Simulation summary

WN (Pm-3m), Ni on W's site, rich limits set by the pure elements or spontaneous vacancies, ignoring other compounds by r2SCAN (remark: not checked against measurements) => E_sol(Ni), W-rich, μ_Ni = E_bulk(Ni) 2.27 eV, E_sol(Ni), N-rich, μ_Ni = E_bulk(Ni) 1.31 eV
amorphous SiCN:H dielectric whose H atomic fraction is 21% (represented by Si46N32C26H28), one CH4 molecule, min.-energy site, 1 cell, d(center–nearest atom) = 2.16 Å in pristine glass, min. contact d(H···H) = 1.79 Å by r²SCAN+rVV10 (remark: not checked against measurements; the glass is a bond-switching model; for the intact gas, which may also react with the glass) => ΔE_sol (free gas → dissolved state, negative if exothermic) 0.19 eV, zero-point energy correction to the solution energy 0.11 eV
amorphous SiO2, one Kr atom, at one cell's lowest site, centred 3.09 Å from the nearest atom of the undisturbed glass, closest contact Kr to O 3.16 Å by rev-vdW-DF2 on r²SCAN+rVV10 geometries (remark: not checked against measurements; a learned potential made the glass) => ΔE_sol (free gas → dissolved state, negative if exothermic) -0.18 eV
an extra Cu atom in amorphous Al2SiO5, charge -1, Fermi level at mid-gap, mean over cells' lowest sites by HSE06 on r²SCAN geometries (remark: not checked against measurements; a learned potential made the glass) => solution energy with a gas-phase Cu atom as reference 0.52 eV
In interstitial in hydrogenated amorphous silicon (a-Si:H, 10 at.% H), +2 charge state, Fermi level at the middle of the gap, averaged over supercells using the most stable site in each by r²SCAN+rVV10 on r²SCAN geometries (remark: not checked against measurements; a learned potential made the glass; charge or spin leaves the guest in some cells; the glass settled further in some cells) => E_sol (ref. bulk In) 0.93 eV, solution energy with a gas-phase In atom as reference -1.71 eV
hexagonal titanium diboride (P6/mmm), Ru incorporated on the B sublattice, rich limits from the elemental reference phases or the onset of spontaneous vacancy formation, neglecting secondary compound phases by r2SCAN (remark: not checked against measurements; may not be converged with the cell's size) => E_sol(Ru), Ti-rich, μ_Ru = E_bulk(Ru) 5.68 eV, E_sol(Ru), B-rich, μ_Ru = E_bulk(Ru) 7.36 eV
ruthenium interstitial in amorphous Ta3N5, +1 charge state, Fermi level at the middle of the gap, averaged over supercells using the most stable site in each by HSE06 on r²SCAN geometries (remark: not checked against measurements; a learned potential made the glass; charge or spin leaves the guest in some cells; the glass settled further in some cells) => solution energy with a gas-phase Ru atom as reference -5.79 eV
extra Mo atom in amorphous SiO2 with one OH group per six Si, +3 charge state, Fermi level at the middle of the gap, averaged over supercells using the most stable site in each by PBEsol on r²SCAN geometries (remark: not checked against measurements; the glass is a bond-switching model; the glass settled further in some cells) => E_sol (ref. bulk Mo) 7.48 eV, solution energy with a gas-phase Mo atom as reference 0.36 eV
tetragonal titanium trialuminide (I4/mmm), Ag incorporated on the Al sublattice, lowest-energy inequivalent site, rich limits bounded by the elemental phases or spontaneous vacancy formation, competing compounds not considered by RPBE on r²SCAN geometries (remark: not checked against measurements) => E_sol(Ag), Ti-rich, μ_Ag = E_bulk(Ag) 0.48 eV, E_sol(Ag), Al-rich, μ_Ag = E_bulk(Ag) 1.00 eV
organosilica glass (SiCOH) with Si:CH3 = 3:2 (model composition Si27C18O45H54), one He atom, site of lowest insertion energy in one supercell, nearest atom of the unperturbed glass 2.83 Å from its center, tightest contact He–H 2.83 Å by r²SCAN+rVV10 (remark: not checked against measurements; the glass is a bond-switching model) => ΔE_sol (free gas → dissolved state, negative if exothermic) -0.04 eV, zero-point energy correction to the solution energy 0.01 eV
cubic iridium (Fm-3m), substitutional Hf dopant by optB86b-vdW on r²SCAN geometries (remark: not checked against measurements) => dissolution energy of Hf, referenced to bulk Hf -2.55 eV
tetragonal Ru-Al compound Ru2Al3 (I4/mmm), F interstitial, ground-state configuration, F adjacent to 3 Al and 1 Ru, F2 gas as the F reservoir by r2SCAN (remark: not checked against measurements) => energy of solution ΔE_sol (ZPE not included) -0.30 eV, dissolution energy including zero-point vibrational energy -0.28 eV
hexagonal tantalum mononitride (P-6m2), H bound to the Ta vacancy, H coordinated by 2 Ta and 4 N, vacancy formation energy included, H referenced to H2 gas and removed Ta to elemental Ta by r²SCAN+rVV10 on rescaled r²SCAN geometries (remark: not checked against measurements) => energy of solution ΔE_sol (ZPE not included) 3.44 eV, E_sol incl. r2SCAN ZPE 3.57 eV
an extra Au atom in amorphous Ta50N32O18, relaxed from the largest voids, mean over sites by PBEsol on r²SCAN geometries (remark: not checked against measurements; a learned potential made the glass) => E_sol (ref. bulk Au) 0.74 eV
an extra Ca atom in organosilicate glass (SiCOH) with one methyl group to each Si, charge +1, Fermi level at mid-gap, mean over cells' lowest sites by PBEsol on r²SCAN geometries (remark: not checked against measurements; the glass is a bond-switching model) => E_sol (ref. bulk Ca) 0.13 eV, solution energy with a gas-phase Ca atom as reference -1.97 eV
nickel interstitial in amorphous Al2O3, +3 charge state, Fermi level at the middle of the gap, averaged over supercells using the most stable site in each by r²SCAN+rVV10 on r²SCAN geometries (remark: not checked against measurements; a learned potential made the glass; charge or spin leaves the guest in some cells; an electronic state is unsure; the glass settled further in some cells) => E_sol (ref. bulk Ni) 4.17 eV, solution energy with a gas-phase Ni atom as reference -0.67 eV
excess Mg atom dissolved in P-doped SiO2 glass with P:Si of 1:8, +1 charge state, Fermi level at the middle of the gap, averaged over supercells using the most stable site in each by PBEsol on r²SCAN geometries (remark: not checked against measurements; the glass is a bond-switching model; an electronic state is unsure) => E_sol (ref. bulk Mg) -0.13 eV, solution energy with a gas-phase Mg atom as reference -1.85 eV
BPSG with an atomic ratio B:P:Si = 3:2:14 (modeled as Si28B6P4O75), one HCl molecule, site of lowest insertion energy in one supercell, nearest atom of the unperturbed glass 2.67 Å from its center, tightest contact H–O 1.48 Å by PBE0-D3(BJ) on r²SCAN+rVV10 geometries (remark: not checked against measurements; the glass is a bond-switching model; for the intact gas, which may also react with the glass) => ΔE_sol (free gas → dissolved state, negative if exothermic) -0.53 eV
cesium interstitial in amorphous InGaZnO4, +1 charge state, Fermi level at the middle of the gap, averaged over supercells using the most stable site in each by PBEsol on r²SCAN geometries (remark: not checked against measurements; a learned potential made the glass) => E_sol (ref. bulk Cs) -1.43 eV, solution energy with a gas-phase Cs atom as reference -2.20 eV
P-doped amorphous SiO2 (PSG) with eight Si atoms for every P atom (simulation cell Si32P4O74), one HCl molecule, site of lowest insertion energy in one supercell, nearest atom of the unperturbed glass 3.22 Å from its center, tightest contact H–O 1.96 Å by r²SCAN+rVV10 (remark: not checked against measurements; the glass is a bond-switching model; for the intact gas, which may also react with the glass) => ΔE_sol (free gas → dissolved state, negative if exothermic) -0.47 eV, zero-point energy correction to the solution energy 0.05 eV
cubic cobalt disilicide (Fm-3m), W interstitial by RPBE on r²SCAN geometries (remark: not checked against measurements) => dissolution energy of W, referenced to bulk W 0.75 eV
hydrogenated amorphous silicon, with 10% H (modelled as H12Si108), one H2O molecule, at one cell's lowest site, centred 2.66 Å from the nearest atom of the undisturbed glass, closest contact H to H 1.77 Å by rev-vdW-DF2 on r²SCAN+rVV10 geometries (remark: not checked against measurements; a learned potential made the glass; bonds of the glass change; for the intact gas, which may also react with the glass) => ΔE_sol (free gas → dissolved state, negative if exothermic) -0.57 eV
a-Si2N2O, one H2 molecule, site of lowest insertion energy in one supercell, nearest atom of the unperturbed glass 3.18 Å from its center, tightest contact H–O 2.82 Å by PBE0-D3(BJ) on r²SCAN+rVV10 geometries (remark: not checked against measurements; a learned potential made the glass) => ΔE_sol (free gas → dissolved state, negative if exothermic) -0.20 eV
copper interstitial in amorphous HfSiO4, +1 charge state, Fermi level at the middle of the gap, averaged over supercells using the most stable site in each by r2SCAN (remark: not checked against measurements; a learned potential made the glass) => E_sol (ref. bulk Cu) 0.66 eV, solution energy with a gas-phase Cu atom as reference -3.24 eV
Ti2N (P42/mnm), Al on Ti's site, rich limits set by the pure elements or spontaneous vacancies, ignoring other compounds by RPBE on r²SCAN geometries (remark: not checked against measurements) => E_sol(Al), Ti-rich, μ_Al = E_bulk(Al) 1.83 eV, E_sol(Al), N-rich, μ_Al = E_bulk(Al) 0.06 eV
an extra Ru atom in amorphous MgSiO3, charge +4, Fermi level at mid-gap, mean over cells' lowest sites by r2SCAN (remark: not checked against measurements; a learned potential made the glass) => E_sol (ref. bulk Ru) 7.42 eV, solution energy with a gas-phase Ru atom as reference 1.15 eV
cubic aluminium (Fm-3m), H interstitial, lowest-energy site, H referenced to gas-phase H2 by r²SCAN+rVV10 on rescaled r²SCAN geometries => energy of solution ΔE_sol (ZPE not included) 0.81 eV, E_sol incl. r2SCAN ZPE 0.85 eV
Ni3Si (Pm-3m), F trapped at a vacancy of Si, F next to 12 Ni, including the vacancy's formation, F taken from F2 gas, removed Si referred to the pure element by r2SCAN (remark: not checked against measurements; it has a very soft mode at the vacancy, so its vibrations are rough) => dissolution energy including zero-point vibrational energy 2.48 eV
ruthenium interstitial in amorphous HfSiO4, +4 charge state, Fermi level at the middle of the gap, averaged over supercells using the most stable site in each by r²SCAN+rVV10 on r²SCAN geometries (remark: not checked against measurements; a learned potential made the glass) => E_sol (ref. bulk Ru) 6.13 eV, solution energy with a gas-phase Ru atom as reference -0.54 eV
trigonal niobium subnitride (P-31m), Co incorporated on the N sublattice, energetically preferred site among the inequivalent ones by r2SCAN (remark: not checked against measurements) => heat of solution of cobalt (references: bulk Co, N2) 5.68 eV
cubic metallic rhodium (Fm-3m), S interstitial, energetically favored site, sulfur surrounded by 6 Rh, supplied by H2S decomposition giving off H2 by r²SCAN+rVV10 on rescaled r²SCAN geometries (remark: not checked against measurements) => energy of solution ΔE_sol (ZPE not included) 2.05 eV, E_sol incl. r2SCAN ZPE 2.00 eV
a-Zr2Al2O7, one He atom, site of lowest insertion energy in one supercell, nearest atom of the unperturbed glass 2.55 Å from its center, tightest contact He–O 2.57 Å by PBE0-D3(BJ) on r²SCAN+rVV10 geometries (remark: not checked against measurements; a learned potential made the glass) => ΔE_sol (free gas → dissolved state, negative if exothermic) 0.10 eV